{"compound": "transition state 1 in the aqueous-phase Zn–Se scission of the ZnSe model cluster Zn(OH)(H2O)2-SeH by HCl", "system": "3 further explicit waters, etchant at 1 mol/L, its parts already together, a path on which the metal first binds the new group; at this point: Zn-Cl forms", "method": "B3LYP-D4/C-PCM", "Zn-Se distance (bond to the leaving group) [Å]": 2.390, "magnitude of the imaginary frequency [cm-1]": 66, "Zn-Cl distance (forming bond) [Å]": 2.986, "angle between the forming bond and the bond to the leaving group [degrees]": 89}
{"compound": "first saddle point for oxidation of the Zn-Se bond of Zn(OH)(H2O)2-SeH, a cluster model of ZnSe, by H2O2 in water", "system": "3 further explicit waters, etchant at 1 mol/L, multistep oxidation; at this point: Zn-O forms", "method": "B3LYP-D4/C-PCM", "Zn-Se distance (bond to the leaving group) [Å]": 2.390, "magnitude of the imaginary frequency [cm-1]": 81, "Zn-O distance (forming bond) [Å]": 2.960, "angle between the forming bond and the bond to the leaving group [degrees]": 86}